According to r²SCAN+rVV10, a C atom (in C2H5; bonded to 2 H and C, and to Si of the surface) of reacted ZnEt2 (split into C2H5Zn (on N) and C2H5 (on Si)) on β-Si₃N₄ (101̄0) surface without adsorbates (coverage 0.76 per nm²) (remark: other products may be lower) has a bond length d(C-H) of 1.10 Å, a bond length d(C-C) of 1.53 Å, an adsorbate–substrate bond distance d(C–Si) of 1.85 Å and a height along the surface normal, measured from the adsorbate-free slab's topmost heavy atom of 2.3 Å. According to PBEsol ΔSCF on r²SCAN+rVV10 geometries, a surface O atom (bonded to H and Si, and to Zr of the adsorbate; level with the adsorbate-free surface's top heavy atom) beside reacted Zr(OiPr)4 (turned into C12H29O4Zr (with H from the slab, on O)) on SiO₂(101) (α-cristobalite, single SiOH: 4.9 nm⁻²) (coverage 0.61 per nm²) (remark: its lab check passed, but had no case like this; other products may be lower) has an O 1s core-level binding energy (CLBE, from the surface's pre-adsorption vacuum level, aligned to one measured peak) of 538.76 eV and an O 1s relative binding energy (substrate line set to zero) of 0.82 eV. At the LAK on r²SCAN geometries level, an H atom (of a hydroxyl; nearest O at 1.012 and 1.54 Å; its O has Ga at 1.85 Å (which has 4 O), Zn at 1.93 Å (4 O)) at interstitial H (charge -1; as a hydroxyl; nearest metals Ga at 2.2 Å, Ga at 2.5 Å, Zn at 2.6 Å, Zn at 2.6 Å and Zn at 2.9 Å) in amorphous gallium-zinc oxide (1:5 Ga:Zn) (remark: such values missed their lab check, which had only other elements; a learned potential made the glass; it may ionize in a larger cell; metals trap two of the electrons, and in HSE06 such forms are almost never as stable as charge +1) shows a ²H quadrupole coupling C_Q (eQV_zz/h) of 0.163 MHz and an asymmetry parameter η of the electric field gradient tensor of 0.11. According to rev-vdW-DF2 with HSE06 band edges, interstitial Au in alpha-Ga2O3 (R-3c) (with the pure elements as reservoirs) (remark: a lower state may be missing; not checked against measurements) has a defect formation energy with E_F halfway between the VBM and CBM of 6.80 eV and an equilibrium charge state for a mid-gap Fermi level of 1 e. At the optB88-vdW on rev-vdW-DF2 geometries level, an ordered monolayer of the alkene C12H7F17 (C-H* + R-CH=CH2 → C-CH2CH2R*, R = 1H,1H,2H,2H-perfluorodecyl) on fully H-terminated diamond (111), i.e. one H atop each top-layer C (remark: this kind of calculation missed its lab check) shows a packing density with the lowest energy per molecule among 2.61, 3.04 and 3.65 of 3.04 molecules/nm². According to hybrid DFT (HSE06), vanadium incorporated on the silicon sublattice neighboring antisite silicon on the carbon sublattice in 4H-silicon carbide (4H polytype, charge 0, spin 1/2, on the quasi-cubic site of C and the quasi-cubic site of Si, about C1 symmetry, nucleus: Si with 3 C at 1.88 to 1.89 Å and 1 Si at 2.19 Å, 3.77 Å from the atom with the most spin) (remark: the isotropic part lacks core polarization) has a ²⁹Si principal hyperfine coupling constant (smallest in magnitude) of -14.1 MHz, a middle principal silicon-29 HFC value by magnitude of -14.3 MHz and a ²⁹Si A-tensor eigenvalue of greatest magnitude of -18.7 MHz. According to DFT (r2SCAN), HfO₂ (hafnium oxide) (Pca2₁) (polar orthorhombic structure, axes b < c < a, in shear on (110) along [001], other stresses relaxed) has a ΔV/V_0 at shear strain γ = 1.4% of 0.0 %, a ΔV/V_0 at shear strain γ = 3.5% of 0.1 %, a ΔV/V_0 at shear strain γ = 5.2% of 0.2 %, a ΔV/V_0 at shear strain γ = 6.1% of 0.3 %, a ΔV/V_0 at shear strain γ = 7% of 0.4 % and a ΔV/V_0 at shear strain γ = 8.8% of 0.9 %. According to optB88-vdW//rev-vdW-DF2, bond cleavage in HCHO* yielding HCO* and H* on the (110) facet of Mo after preadsorption of 2.3 C5H4Et per nm² (1.75 nm² cell) (remark: the same calculation in rev-vdW-DF2 missed its lab check on clean surfaces' barriers; any barrier to entering the layer is left out) has a saddle-point energy with respect to the gaseous reactant of -1.61 eV. According to DFT (r2SCAN), B on Ga's site next to interstitial Ga in wurtzite GaN (P63mc) (charge +1, Cs symmetry, local vibrational mode: the 2nd highest of 2, in a phonon gap) (remark: its lab check passed, but had no case like this) has a harmonic wavenumber of 502 cm⁻¹, a harmonic local-mode frequency with boron-10 substituted for the defect's boron-11 atom of 508 cm⁻¹ and a ν̃_harm (¹⁴N → ¹⁵N at an N 1.27 Å from the defect B) of 493 cm⁻¹. According to r²SCAN+rVV10, a single Ga atom adsorbed on Ir(111) (remark: this method missed its lab check on barriers) has an activation energy for adatom hopping along the easiest direction of 0.151 eV. At the r²SCAN+rVV10 level, monolayer Si₂SeTe in the SnS structure, Si and Se on top, Si and Te at the bottom (uniform polarization reversal at fixed lattice, s is the path length over all atoms) (remark: not checked against measurements; the gap closes away from the polar form, so it's sensitive to the k-mesh) shows an energy at s = 1.14 Å relative to the initial state of 165.9 meV per 4-atom cell, an energy at s = 1.29 Å relative to the initial state of 54.4 meV per 4-atom cell and an energy at s = 1.47 Å relative to the initial state of 0.0 meV per 4-atom cell. According to r²SCAN on r²SCAN+rVV10 geometries, the reaction Se-Se + H2O → Se-OH + H-Se of one molecule with one Se-Se bond in As₂Se₃ in non-crystalline form (lowest found in a search over such bonds) (remark: the same calculation in r2SCAN+rVV10 missed its lab check on reaction energies; a learned potential made the glass) has a reaction energy relative to the gas-phase molecule and the pristine glass (negative = exothermic) of 1.10 eV.